distrontium cuprate (Immm) | HISS | density of states within about 0.2 eV of the Fermi energy 0.083 states/eV per atom
CrW4 (I4/m) | HSE06 | density of states within about 0.2 eV of the Fermi energy 0.348 states/eV per atom | VRH shear modulus G 161.1 GPa | polycrystalline Young's modulus (Hill) 413.6 GPa | single-crystal elastic constant C11 539.8 GPa | single-crystal elastic constant C12 220.3 GPa | single-crystal elastic constant C13 195.9 GPa